Task: estimate the PBEsol on HSE06 geometries result for a Si dangling bond (backed by three N) with B in place of the Si (charge 0; 6.6 Å into the amorphous Si3N4 from the interface; nearest its centre are B at 0.0 Å, N at 1.5 Å and N at 1.5 Å) in a stack of SiO$_{2}$/Si$_{3}$N$_{4}$ interface (remark: atoms' shifts narrowly missed their lab check; one small model of the interface).
Answer: initial-state Si 2p binding-energy shift caused by the defect (one atom 2.7 Å from the defect's centre, the higher in value of 2 sorts there) 0.10 eV, initial-state Si 2p binding-energy shift caused by the defect (mean over 2 atoms 2.8 Å from the defect's centre) -0.05 eV, initial-state N 1s binding-energy shift caused by the defect (one atom 3.1 Å from the defect's centre) -0.08 eV, initial-state N 1s binding-energy shift caused by the defect (one atom 3.2 Å from the defect's centre) -0.04 eV, initial-state N 1s binding-energy shift caused by the defect (mean over 2 atoms 3.3 Å from the defect's centre) -0.01 eV and initial-state Si 2p binding-energy shift caused by the defect (one atom 3.5 Å from the defect's centre) -0.01 eV

Q: What does DD-PBE0 give for interstitial hydrogen in amorphous indium titanium oxide (In:Ti = 5:1) (mean over samples) (remark: a learned potential made the glass; the activation energy is too high, to judge by measurements on In-Ga-Zn oxides)?
A: The long-range migration barrier from the deepest site (charge +1) is 1.37 eV.

Q: What does DFT-PBEsol give for wurtzite Al0.75Sc0.25N with Hf on 6.25% of the cation sites and compensating vacancies on 2.08% of the cation sites ((0001) film at +1% biaxial strain, one quasi-random Al32Sc12Hf3N48 cell, lowest unconstrained path found for polarization reversal in 48 formula units) (remark: not checked against measurements)?
A: The switching barrier is 37.9 meV per formula unit.

Task: estimate the B3LYP-D4/C-PCM with no outer waters result for the [Co(C$_{2}$H$_{7}$NO)$_{2}$(H$_{2}$O)$_{2}$]³⁺ complex in water (octahedral, singlet, ligand bound by 2 alcohol OH and 2 amine N, protonated at coordinated alcohol O ×2; ligand, in any protonation state: ethanolamine).
Answer: O-H bond length of the most positive H 0.975 Å, zero-point energy 684.9 kJ/mol and coordination number of Co 6